BaSrZr2O6 in P4/mmm, +0.75% biaxial strain in the (001) plane by GGA-PBE → (001) out-of-plane strain -0.370 %
zinc silicate phase II, -3% biaxial strain in the (001) plane by GGA-PBE → (001) out-of-plane strain 4.005 %
CaPd2As2 in No. 139, +3% biaxial strain in the (001) plane by GGA-PBEsol → (001) out-of-plane strain -3.222 %
n = 2 Ruddlesden–Popper Sr3Ti2O7, -2% biaxial strain in the (001) plane by GGA-PBE → (001) out-of-plane strain 1.453 %
Co4NiSi10 in No. 87, -1.5% biaxial strain in the (001) plane by GGA-PBEsol → (001) out-of-plane strain 1.925 %
anatase titanium dioxide, +2.4% biaxial strain in the (001) plane by GGA-PBE → (001) out-of-plane strain -3.158 %
HfAgGa2 in No. 123, -1.5% biaxial strain in the (001) plane by r²SCAN → (001) out-of-plane strain 1.361 %
Ba3TaTi2O9 in No. 123, -1% biaxial strain in the (001) plane by r²SCAN → (001) out-of-plane strain 0.769 %
CuAu-ordered copper indium diselenide, +1% biaxial strain in the (001) plane by r²SCAN → (001) out-of-plane strain -1.336 %
TlAl2CAs in No. 99, +3% biaxial strain in the (001) plane by GGA-PBEsol → (001) out-of-plane strain -3.322 %
Pb3Ti2SnO9 in No. 99, +1.5% biaxial strain in the (001) plane by GGA-PBEsol → (001) out-of-plane strain -2.735 %
BaSr2Sn3O9 in No. 123, -3% biaxial strain in the (001) plane by GGA-PBEsol → (001) out-of-plane strain 1.833 %